DFT results

G0W0@r2SCAN (with r2SCAN's spin-orbit coupling added) predicts that ordered In0.75Ga0.25P (P-43m) has a theoretical least direct gap by G0W0 with spin-orbit coupling of 1.65 eV and a theoretical excess of the least direct gap over the band gap by G0W0 with spin-orbit coupling of 0.00 eV. G0W0@r2SCAN (with r2SCAN's spin-orbit coupling added) predicts that LaPS (Pnma) has a theoretical least direct gap by G0W0 with spin-orbit coupling of 1.37 eV and a theoretical excess of the least direct gap over the band gap by G0W0 with spin-orbit coupling of 0.46 eV. G0W0@r2SCAN (with r2SCAN's spin-orbit coupling added) predicts that Au2SiO3 (P2_12_12_1) has a theoretical least direct gap by G0W0 with spin-orbit coupling of 3.39 eV and a theoretical excess of the least direct gap over the band gap by G0W0 with spin-orbit coupling of 0.32 eV. G0W0@r2SCAN (with r2SCAN's spin-orbit coupling added) gives Lu2GeI2 (R-3m) a theoretical least direct gap by G0W0 with spin-orbit coupling of 1.32 eV and a theoretical excess of the least direct gap over the band gap by G0W0 with spin-orbit coupling of 0.55 eV. G0W0@r2SCAN (with r2SCAN's spin-orbit coupling added) predicts that ZnCdSeS (R3m) has a theoretical least direct gap by G0W0 with spin-orbit coupling of 1.86 eV and a theoretical excess of the least direct gap over the band gap by G0W0 with spin-orbit coupling of 0.00 eV. G0W0@r2SCAN (with r2SCAN's spin-orbit coupling added) predicts that ordered In0.5Al0.5N (Pna2_1) has a theoretical least direct gap by G0W0 with spin-orbit coupling of 3.07 eV and a theoretical excess of the least direct gap over the band gap by G0W0 with spin-orbit coupling of 0.00 eV. G0W0@r2SCAN (with r2SCAN's spin-orbit coupling added) gives WZ aluminum arsenide a theoretical least direct gap by G0W0 with spin-orbit coupling of 2.92 eV and a theoretical excess of the least direct gap over the band gap by G0W0 with spin-orbit coupling of 0.24 eV. G0W0@r2SCAN (with r2SCAN's spin-orbit coupling added) predicts that orthorhombic calcium stannate has a theoretical least direct gap by G0W0 with spin-orbit coupling of 4.89 eV and a theoretical excess of the least direct gap over the band gap by G0W0 with spin-orbit coupling of 0.11 eV.